First-principles data

Within r2SCAN and r2SCAN+rVV10, BaSr2As4 (space group Fdd2) is found to have a static dielectric constant of 15.9. Within r2SCAN and HSE06, CuZn2F6 (space group P42/mnm) is found to have a static dielectric constant of 7.2. LuInO3 (space group P63cm) was studied in r2SCAN meta-GGA, where its static dielectric constant equals 13.2. Within r2SCAN meta-GGA, Sr3InRhO6 (space group R-3c) is found to have a static dielectric constant of 12.7. Within r2SCAN and HSE06, Ba2CuSi2O7 (space group P-421m) is found to have a static dielectric constant of 8.6. Within r2SCAN and HSE06, MgCr2Se4 (space group Fd-3m) is found to have a static dielectric constant of 10.4. Within r2SCAN meta-GGA, CuGeON (space group Pmc21) is found to have a static dielectric constant of 8.1. PdGeF6 (space group R-3) was studied in r2SCAN and HSE06, where its static dielectric constant equals 5.3. Within r2SCAN meta-GGA, Ga2(HPO3)3 (gallium(III) phosphite) (space group P63/m) is found to have a static dielectric constant of 6.0. La(SO4)Cl (space group P21/c) was studied in r2SCAN meta-GGA, where its static dielectric constant equals 12.2. SrAg2ZnF8 (space group P-1) was studied in r2SCAN and HSE06, where its static dielectric constant equals 7.9. Within r2SCAN meta-GGA, LiPrO2 (space group P21/c) is found to have a static dielectric constant of 16.9. Within r2SCAN meta-GGA, InVO4 (space group Cmcm) is found to have a static dielectric constant of 8.9. Within r2SCAN meta-GGA, WO2(TeO3) (space group Cc) is found to have a static dielectric constant of 18.8. BaSrCa2Se4 (space group P2/m) was studied in r2SCAN and r2SCAN+rVV10, where its static dielectric constant equals 11.2. Within r2SCAN+U+rVV10 and HSE06, FeC2O4·2H2O (space group C2/c) is found to have a static dielectric constant of 5.0. Within r2SCAN+U and HSE06, FeTe6O13 (space group P-1) is found to have a static dielectric constant of 28.8. BaMo(PO4)2 (space group P-1) was studied in r2SCAN+U and HSE06, where its static dielectric constant equals 11.0. Within r2SCAN and r2SCAN+rVV10, Sr(OH)Cl·4H2O (space group P-1) is found to have a static dielectric constant of 8.1. Within r2SCAN meta-GGA, Nb3Sb(PO4)6 (space group R3) is found to have a static dielectric constant of 13.5. Within r2SCAN meta-GGA, MgZn2O3 (space group Imm2) is found to have a static dielectric constant of 7.6. Within r2SCAN meta-GGA, KAgCO3 (space group Pcca) is found to have a static dielectric constant of 6.1. Within r2SCAN meta-GGA, SrPdF6 (space group R-3) is found to have a static dielectric constant of 5.4. Within r2SCAN and r2SCAN+rVV10, Ca6Sb2AsP (space group P21/c) is found to have a static dielectric constant of 19.7.